GGA-PBE run on BaCrS2 (Cmcm, No. 63) finished: ρ_calc = 4.14 g/cm³, E_hull (compound itself excluded from the hull) = 32 meV/atom, E_coh per atom = 4.37 eV/atom
r²SCAN run on GdPtGa (P-62m) finished: maximum local magnetic moment = 7.10 μB, μ_0M_s = 1.44 T, Fermi-level spin polarization magnitude = 3 %, lowest energy among non-FM spin configurations, referenced to FM = 13 meV per magnetic atom
r²SCAN+U run on Rb6Mn7F20 (C2/m, No. 12) finished: shear modulus = 28 GPa, Young's modulus = 74 GPa
a learned potential, on a structure that the potential relaxed and DFT didn't run on Ti2NiSi2 (P4/mbm, No. 127) finished: MLIP-relaxed volume (no DFT relaxation) = 13.75 Å3/atom, MLIP formation energy (MLIP-relaxed structure, no DFT relaxation) = -0.698 eV/atom, energy relative to competing phases from a machine-learning potential, on a geometry optimized with the potential but not with DFT = 67 meV/atom
r²SCAN run on Li2CuF4 (P2/c) finished: ρ_calc = 3.58 g/cm³, E_hull (compound itself excluded from the hull) = 64 meV/atom, E_coh per atom = 4.04 eV/atom
r²SCAN+rVV10 run on MgAu2Cl4 (C2/m) finished: formation enthalpy = -1.08 eV/atom
r²SCAN run on V4Mo2O13 (C2/m) finished: total magnetic moment per atom = 0.32 Bohr magnetons per atom
r²SCAN+U run on PbMnCl4 (I41/a) finished: maximum local magnetic moment = 4.38 μB, μ_0M_s = 0.00 T, lowest energy among non-FM spin configurations, referenced to FM = -3 meV per magnetic atom
r²SCAN run on GaAl3N4 (P3m1, No. 156) finished: formation enthalpy = -1.38 eV/atom
r²SCAN run on lithium bismuthide (P63/mmc, No. 194) finished: ρ_calc = 4.53 g/cm³, E_hull (compound itself excluded from the hull) = -77 meV/atom, E_coh per atom = 2.39 eV/atom; vs measured: Li3Bi (cubic, Fm-3m): density 5.03 g/cm³ (X-ray)
r²SCAN+rVV10 run on NaTiF5 (P-1, No. 2) finished: volume = 13.8 Å3/atom
r²SCAN+U run on K3MgNi2F9 (P4/mmm, No. 123) finished: theoretical band gap Eg = 5.22 eV